| Formula | Symmetry | System | Functional | Remark | Result |
|---|---|---|---|---|---|
| SnGe2Te3 | Cm | (010) surface, 8.5 Å film | GGA-PBEsol | - | ⟨dNN⟩ 2.798 Å; z_max − z_min of the slab's atomic positions 6.606 Å; closest atom–atom distance 2.758 Å |
| Cd3Nb (111) | Pm-3m | 12.2 Å film | GGA-PBEsol | - | ⟨dNN⟩ 2.937 Å; z_max − z_min of the slab's atomic positions 9.966 Å; closest atom–atom distance 2.877 Å |
| Y2LiNaSe4 (010) | C2/m | 6.1 Å film | GGA-PBEsol | - | ⟨dNN⟩ 2.734 Å; z_max − z_min of the slab's atomic positions 4.194 Å; closest atom–atom distance 2.602 Å |
| Co2AsI (11-20) | P-6m2 | 5.4 Å film | GGA-PBEsol | - | ⟨dNN⟩ 2.326 Å; z_max − z_min of the slab's atomic positions 6.495 Å; closest atom–atom distance 2.278 Å |
| HfNi2Si2 | I4/mmm | (100) surface, 3.7 Å film | GGA-PBEsol | - | ⟨dNN⟩ 2.316 Å; z_max − z_min of the slab's atomic positions 2.393 Å; closest atom–atom distance 2.223 Å |
| NiAg3 | - | (111) film, about 9 Å thick, with Cd for the outermost Ag | GGA-PBEsol | - | ⟨dNN⟩ 2.709 Å; thickness t measured between outermost atomic centres 7.094 Å; nearest-neighbour distance from a substitution site to the rest of the slab 2.788 Å |
| MgGeN2 | P3m1 | (11-20) surface, 6.4 Å film | GGA-PBEsol | - | ⟨dNN⟩ 1.847 Å; z_max − z_min of the slab's atomic positions 5.238 Å; closest atom–atom distance 1.729 Å |
| GaCo | - | (110) surface slab, about 12 Å thick, with Hf for the outermost Ga | GGA-PBE | - | ⟨dNN⟩ 2.478 Å; thickness t measured between outermost atomic centres 10.80 Å; nearest-neighbour distance from a substitution site to the rest of the slab 2.535 Å |
| cementite (Fe3C) | Pnma | (100) facet, 5.0 Å film | GGA-PBE | - | ⟨dNN⟩ 1.949 Å; z_max − z_min of the slab's atomic positions 4.282 Å; closest atom–atom distance 1.909 Å |
| PbZnMnTi (110) | Pmm2 | 9.4 Å film | GGA-PBEsol | doubtful | ⟨dNN⟩ 2.667 Å; z_max − z_min of the slab's atomic positions 8.061 Å; closest atom–atom distance 2.511 Å |
| Ta2ZnS4 | P-3m1 | sheet, 2 layers | PBE+D3(BJ) | - | ⟨dNN⟩ 2.474 Å; thickness t measured between outermost atomic centres 21.35 Å; average layer-to-layer distance 12.05 Å |
| CaAl2Si2 | - | (11-20) film, about 8 Å thick, with Li for the outermost Ca | GGA-PBEsol | - | ⟨dNN⟩ 2.558 Å; thickness t measured between outermost atomic centres 6.479 Å; nearest-neighbour distance from a substitution site to the rest of the slab 2.705 Å |
| Ag (001) | - | 10.1 Å film | GGA-PBEsol | - | ⟨dNN⟩ 2.842 Å; z_max − z_min of the slab's atomic positions 8.030 Å; closest atom–atom distance 2.836 Å |
| HgPd2Pt (010) | C2/m | 4.4 Å film | GGA-PBE | - | ⟨dNN⟩ 2.741 Å; z_max − z_min of the slab's atomic positions 3.216 Å; closest atom–atom distance 2.578 Å |
| 2H-PbI2 | P-3m1 | ultrathin sheet, 1 layer | PBE+D3(BJ) | - | ⟨dNN⟩ 3.245 Å; thickness t measured between outermost atomic centres 3.813 Å; cell parameter a 4.548 Å |
| Hg2Cd2S3Se (11-20) | P3m1 | 6.4 Å film | GGA-PBE | - | ⟨dNN⟩ 2.507 Å; z_max − z_min of the slab's atomic positions 4.708 Å; closest atom–atom distance 2.436 Å |
| LiIr3 | Imm2 | (100) surface, 5.3 Å film | GGA-PBEsol | - | ⟨dNN⟩ 2.519 Å; z_max − z_min of the slab's atomic positions 4.649 Å; closest atom–atom distance 2.436 Å |
| In2SeS | P3m1 | ultrathin sheet, 3 layers | PBE+D3(BJ) | - | ⟨dNN⟩ 2.593 Å; thickness t measured between outermost atomic centres 21.63 Å; average layer-to-layer distance 8.178 Å |
| NiCoSi (010) | Pnma | 7.3 Å film | GGA-PBEsol | - | ⟨dNN⟩ 2.266 Å; z_max − z_min of the slab's atomic positions 5.592 Å; closest atom–atom distance 2.232 Å |
| TlGaTe2 | I4/mcm | (101) surface, 7.9 Å film | GGA-PBEsol | - | ⟨dNN⟩ 2.740 Å; z_max − z_min of the slab's atomic positions 6.284 Å; closest atom–atom distance 2.474 Å |
| Al3N2As (100) | Imm2 | 4.9 Å film | GGA-PBE | - | ⟨dNN⟩ 1.956 Å; z_max − z_min of the slab's atomic positions 4.460 Å; closest atom–atom distance 1.828 Å |
| Hg2SiO4 | Fddd | ultrathin sheet, 2 layers | PBE+D3(BJ) | - | ⟨dNN⟩ 1.753 Å; thickness t measured between outermost atomic centres 5.012 Å; average layer-to-layer distance 3.109 Å |
| wurtzite GaP (11-20) | P6_3mc | 7.7 Å film | GGA-PBEsol | - | ⟨dNN⟩ 2.317 Å; z_max − z_min of the slab's atomic positions 6.120 Å; closest atom–atom distance 2.295 Å |
| CrTi3N4 (010) | C2/m | 4.4 Å film | GGA-PBEsol | - | ⟨dNN⟩ 1.993 Å; z_max − z_min of the slab's atomic positions 2.971 Å; closest atom–atom distance 1.945 Å |
| CoIrSi4 (11-20) | R-3m | 7.8 Å film | GGA-PBE | - | ⟨dNN⟩ 2.318 Å; z_max − z_min of the slab's atomic positions 5.897 Å; closest atom–atom distance 2.248 Å |
| PtHgSn | F-43m | (110) surface, 11.3 Å film | GGA-PBEsol | - | ⟨dNN⟩ 2.747 Å; z_max − z_min of the slab's atomic positions 9.360 Å; closest atom–atom distance 2.703 Å |
| δ1-MoN (11-20) | - | 10.0 Å film | GGA-PBEsol | - | ⟨dNN⟩ 2.116 Å; z_max − z_min of the slab's atomic positions 8.398 Å; closest atom–atom distance 2.060 Å |
| BeGePAs (11-20) | R3m | 9.4 Å film | GGA-PBEsol | - | ⟨dNN⟩ 2.221 Å; z_max − z_min of the slab's atomic positions 8.139 Å; closest atom–atom distance 2.146 Å |
| InGaS2 | P63mc | sheet, 3 layers | PBE+D3(BJ) | - | ⟨dNN⟩ 2.442 Å; thickness t measured between outermost atomic centres 20.81 Å; average layer-to-layer distance 7.933 Å |
| PtCs2C2 (11-20) | P-3m1 | 11.2 Å film | GGA-PBEsol | - | ⟨dNN⟩ 2.136 Å; z_max − z_min of the slab's atomic positions 8.664 Å; closest atom–atom distance 1.275 Å |
| ScAlN2 | R-3m | (11-20) surface, 7.6 Å film | GGA-PBEsol | - | ⟨dNN⟩ 2.011 Å; z_max − z_min of the slab's atomic positions 6.142 Å; closest atom–atom distance 1.937 Å |
| PbBr2 (100) | P4_2/mnm | 17.6 Å film | GGA-PBEsol | - | ⟨dNN⟩ 2.928 Å; z_max − z_min of the slab's atomic positions 15.91 Å; closest atom–atom distance 2.866 Å |